When the reaction O-H* + Hf(OiPr)4 → O-Hf(OiPr)3* + iPrOH (Hf(OiPr)4 = tetraisopropoxohafnium) on β-Si₃N₄(0001) with 6.0 OH/nm² and 6.0 NH/nm² (1.50 nm² cell) is calculated with rev-vdW-DF2//r2SCAN+rVV10 (remark: r2SCAN+rVV10 missed its lab check on barriers; the slab has a lower form), the activation energy from the adsorbed state is 0.38 eV and the ΔE‡ relative to the separated reactants is -1.03 eV. When the initial uptake of methoxo(methyl)bis(methylcyclopentadienyl)hafnium after the inhibitor acetic acid (100 Pa; a layer with a one-molecule gap in each cell wherever it stays) on bare W(110) vs. amorphous Si₃N₄ (4.3 nm⁻² NH₂, 4.3 nm⁻² NH) (precursor at 10 Pa) is calculated with transition-state theory on r2SCAN+rVV10 (no better than guessing on published processes) (remark: this method missed its lab check on sticking probabilities; first steps on ideal surfaces, not a film's selectivity; one patch of a glass that a learned potential made; the slab has a lower form; this approach missed its lab check on selectivity; uptake on Si3N4 may be too low; uptake on W(110) is rough), the log10 of the uptake selectivity for W(110) over Si₃N₄ (ratio of rates) at 150 °C is -7.2, the log10 of the uptake selectivity for W(110) over Si₃N₄ (ratio of rates) at 250 °C is -5.8 and the log10 of the uptake selectivity for W(110) over Si₃N₄ (ratio of rates) at 350 °C is -4.8. We ran r2SCAN meta-GGA on a Ga atom (bonded to 4 O; 3.21 Å from the defect) at an O vacancy holding two H (charge +2; as one H on metal and a hydroxyl; the missing O was bonded to 2 Ga and 1 Zn; nearest metals Ga at 1.7 Å, Zn at 1.9 Å, Ga at 2.5 Å, Ga at 3.1 Å and In at 3.5 Å) in In-Ga-Zn oxide (amorphous, 1:3:2 metal atomic ratio) (remark: not checked against measurements; a learned potential made the glass; without the cell's charged background, about 0.2 eV higher per unit of positive charge; with the core hole its sign may differ) and found that its ΔEB(Ga 1s, initial state) with respect to the pristine-film Ga average is -0.03 eV and its defect-induced initial-state shift in the Ga 1s binding energy of the same atom is 0.09 eV. We ran ωB97X-D3(BJ) on the transition state of the gas-phase protolysis SiH3N(CH3)2 + N2H4 → SiH2(N(CH3)2)(NHNH2) + H2 (singlet path) and found that its absolute frequency of the imaginary mode is 1412 cm⁻¹, its additional inter-reactant Si–H bond distance is 1.95 Å, its Mayer bond index of the additional Si–H bond joining the two reactants is 0.15 and its q_Hirshfeld (first reactant fragment) is -0.14 e.